DFT results

At the DFT (PBE) level, ordered Ga0.5Al0.5As in P3m1 (remark: doubtful) shows a mean electronic relative permittivity of 12.24 and a long-wavelength refractive index (mean over directions) of 3.499.
According to DFT (PBE), HfC in P63mc (under biaxial strain of -1% in the (0001) plane) (remark: doubtful) has a mean electronic relative permittivity of 13.90.
At the DFT (PBEsol) level, KH in Fm-3m shows a mean electronic relative permittivity of 2.854.
According to r2SCAN+D3(BJ), cubic AlP (at 6 gigapascals) has a mean electronic relative permittivity of 7.326, a long-wavelength refractive index (mean over directions) of 2.707 and a birefringence (extraordinary less ordinary index) of 0.000. When AlP (F-43m) at ambient pressure is measured, the refractive index is 2.97 (at the band-gap energy). When AlP (sphalerite, F-43m) at ambient pressure is measured, the electronic permittivity is 7.5 (derived from refractive index measurements).